DFT results

Within HSE06, interstitial O in a stack of amorphous HfO2 between TiN(001) electrodes with 5.2 more O per nm² (1.8 Å from the electrode's outer plane at interface 2, 8.6×10¹³ per cm²) (remark: one site in one model; the defect moves or rebonds away from this site) is found to have a number of Bader electrons that the electrode gains from the defect of -0.95 and a Bader charge of the O atom of -1.24 e.